DFT results

ordered RbI₀.₂₅Br₀.₇₅ (I4/mmm)
functional: r2SCAN+rVV10
electron occupation of the 4p subshell per rubidium atom: 6.0
Rb 4p-band center vs. VBM (occupied states): -8.99 eV
electron occupation of the 5p subshell per iodine atom: 5.7
I 5p-band center vs. VBM (occupied states): -0.29 eV
electron occupation of the 4p subshell per bromine atom: 5.8
Br 4p-band center vs. VBM (occupied states): -0.56 eV

Ba3Au2In7 (R-3m)
functional: r2SCAN meta-GGA
electron occupation of the 5p subshell per indium atom: 2.4
EF-referenced center of mass of the occupied In 5p partial DOS: -2.59 eV

B1 N2 Ti4 (Cmcm)
functional: r2SCAN meta-GGA
Ti-3d N(EF) per eV per Ti atom: 0.54
B-2p N(EF) per eV per B atom: 0.13
N-2p N(EF) per eV per N atom: 0.050

Au2 La1 Sc1 (P4/mmm)
functional: r2SCAN meta-GGA
average La Bader charge: 1.35 e
average Sc Bader charge: 1.67 e
average Au Bader charge: -1.51 e

LaHfTiIr2 (I-4m2)
functional: r2SCAN meta-GGA
shear modulus G: 29.7 GPa
E-modulus: 83.3 GPa
Poisson's ratio ν: 0.40
ρ: 11.7 g/cm^3
bulk modulus under hydrostatic loading: 139 GPa
Ranganathan–Ostoja-Starzewski anisotropy index: 0.33

D03 TaW₃
functional: r2SCAN meta-GGA
elastic stiffness constant C11: 490 GPa
elastic stiffness constant C12: 194 GPa
elastic stiffness constant C44: 112 GPa

Ca2Ga2Al5 (P4/mmm)
functional: r2SCAN meta-GGA
bulk resistivity times mean free path along the axis where the product is largest: 25.0 ×10⁻¹⁶ Ω m²

F6 K1 Sr2 (Immm)
functional: r2SCAN meta-GGA
net magnetization: 0.11 μB/atom